DFT results

With GGA-PBE, we obtain for Zn<sub>6</sub>CdMgS<sub>8</sub> (#111) a compression modulus of 66 GPa.